- Ca10As6O24Se in No. 147: r2SCAN meta-GGA formation enthalpy -2.51 eV per atom
- Ru5Cr2SiB2 in No. 127: r2SCAN meta-GGA formation enthalpy -0.35 eV per atom
- C16H17N3O2 in No. 2: r²SCAN+rVV10 formation enthalpy -0.18 eV per atom
- TaCdO3F in No. 11: r2SCAN meta-GGA formation enthalpy -2.66 eV per atom
- NaNpO5P in No. 15: r²SCAN+U formation enthalpy -2.93 eV per atom
- K2Cs2SI2 in No. 139: r²SCAN+rVV10 formation enthalpy -1.49 eV per atom
- OsSc3C4 in No. 71: r2SCAN meta-GGA formation enthalpy -0.55 eV per atom
- ZnScLa2O in No. 123: r2SCAN meta-GGA formation enthalpy -1.36 eV per atom
- BaLaTe2 in R-3m: r²SCAN+rVV10 formation enthalpy -1.95 eV per atom
- Au4Mg3Ge in No. 166: r2SCAN meta-GGA formation enthalpy -0.40 eV per atom
- Mn5GeB2 in No. 140: r2SCAN meta-GGA formation enthalpy -0.26 eV per atom
- RbMgPdF6 in Imma: r2SCAN meta-GGA formation enthalpy -2.64 eV per atom
- Cu3Pd4Zr2 in No. 12: r2SCAN meta-GGA formation enthalpy -0.51 eV per atom
- MgAg3ZnAl in Cmcm: r2SCAN meta-GGA formation enthalpy -0.09 eV per atom
- Ga2Ni6Pr3 in No. 229: r2SCAN meta-GGA formation enthalpy -0.40 eV per atom
- HfNbSn in I4/mmm: r2SCAN meta-GGA formation enthalpy -0.35 eV per atom
- CoSO4·4H2O in P21/c: r²SCAN+U+rVV10 formation enthalpy -1.25 eV per atom
- Gd2O2BrCl in No. 99: r²SCAN+rVV10 formation enthalpy -3.33 eV per atom
- Rb4TlBr6 in P4/mnc: r²SCAN+rVV10 formation enthalpy -1.63 eV per atom
- Zn2Ra2Sb2O in No. 194: r²SCAN+rVV10 formation enthalpy -1.25 eV per atom
- Au6Mn in No. 123: r2SCAN meta-GGA formation enthalpy -0.07 eV per atom
- CuVSi in No. 62: r2SCAN meta-GGA formation enthalpy -0.32 eV per atom
- AlAu6Ti in No. 12: r2SCAN meta-GGA formation enthalpy -0.27 eV per atom
- Pu3CeTl4S8 in No. 166: r²SCAN+rVV10 formation enthalpy -1.56 eV per atom